Simulation summary

GdTa3H8 (No. 221) | DFT-r2SCAN | mean atomic volume: 8 A^3/atom